When Ga_Zr–Ti_Zr in baddeleyite (ZrO₂) (charge 0, spin 1/2, about C1 symmetry, nucleus: O with 1 Ti at 2.08 Å and 3 Zr at 2.19 to 2.38 Å, 2.47 Å from the atom with the most spin) is calculated with r2SCAN on HSE06 geometries (remark: a lower, rearranged state exists; in a test radical the isotropic part was over 25% off the all-electron value), the isotropic hyperfine interaction with the oxygen-17 nucleus is -24.5 MHz and the uniaxial hyperfine constant b of the oxygen-17 nucleus (A∥ = a + 2b) is -14.4 MHz.

We ran HSE06 on Ti on Hf's site next to interstitial H in HfO2 (space group Pca21) (charge 0, spin 1/2, about C1 symmetry, nucleus: O with 1 Ti at 2.09 Å and 3 Hf at 2.11 to 2.21 Å, 2.09 Å from the atom with the most spin) (remark: the electron may be partly the host's own) and found that its isotropic hyperfine interaction with the oxygen-17 nucleus is 2.54 MHz, its uniaxial hyperfine constant b of the oxygen-17 nucleus (A∥ = a + 2b) is -1.61 MHz, its oxygen-17 quadrupole coupling constant (QCC) is -1.37 MHz, its EFG asymmetry parameter η is 0.42, its net spin within the atom's Voronoi cell is 0.007 electrons and its p contribution to the site's PAW-sphere spin magnetisation is -0.003 electrons.

When N_O–V_O in theta-Al₂O₃ (charge 0, spin 1/2, on the O site with 3 Al at a mean 1.83 Å and the O site with 4 Al at a mean 1.93 Å, about Cs symmetry, nucleus: O with 3 Al at 1.76 to 1.88 Å, 3.19 Å from the atom with the most spin, mean of 2 alike) is calculated with PBEsol on HSE06 geometries (remark: this charge is never the stable one), the isotropic hyperfine interaction with the oxygen-17 nucleus is -12.8 MHz, the uniaxial hyperfine constant b of the oxygen-17 nucleus (A∥ = a + 2b) is -2.44 MHz, the oxygen-17 quadrupole coupling constant (QCC) is 2.57 MHz and the net spin within the atom's Voronoi cell is 0.030 electrons.